First-principles data

| Crystal | Case | Theory | Remark | Quadrupole coupling C_Q of ⁷¹Ga [MHz] |
|---|---|---|---|---|
| a-InGaZnO<sub>4</sub> model prepared by cooling at 3 K/ps | Ga atom (bonded to 4 O; 3.54 Å from the defect) at an O vacancy (charge 0; the missing O was bonded to 3 In and 1 Zn; nearest metals Zn at 1.7 Å, In at 1.8 Å, In at 2.6 Å, In at 3.1 Å and In at 3.3 Å) | HSE06 on r²SCAN geometries | such values missed their lab check; a learned potential made the glass; the sign means little, as η is near 1 | -11.5 |
| Ga<sub>2</sub>O<sub>3</sub> (amorphous) | Ga atom (bonded to 5 O; to 6 O without the defect; 3.34 Å from the defect) at interstitial H (charge +1; as a hydroxyl; nearest metals Ga at 2.4 Å, Ga at 2.5 Å, Ga at 2.8 Å, Ga at 3.3 Å and Ga at 3.3 Å) | HSE06 on r²SCAN geometries | such values missed their lab check; a learned potential made the glass; includes a lasting rearrangement of the glass | 20.9 |
| amorphous multicomponent oxide with In, Ga and Zn cations in a mole ratio of 1:3:2 | Ga atom (bonded to 4 O; to 5 O without the defect; 2.34 Å from the defect) at an O vacancy holding one H (charge +1; as H on metal; the missing O was bonded to 1 In and 3 Ga; nearest metals Ga at 1.6 Å, Ga at 2.3 Å, In at 2.4 Å, Ga at 2.5 Å and Ga at 3.1 Å) | HSE06 on r²SCAN geometries | such values missed their lab check; a learned potential made the glass | -14.1 |